Simulation summary

- magnesium metavanadate (C2/c): DFT (r2SCAN) bulk modulus B 60 GPa
- Ga16Zn5Si3As24 (P2): DFT (r2SCAN) bulk modulus B 72 GPa
- Ta4C5 (I4/m): DFT (r2SCAN) bulk modulus B 264 GPa
- BGO (bismuth orthogermanate): DFT (r2SCAN) bulk modulus B 57 GPa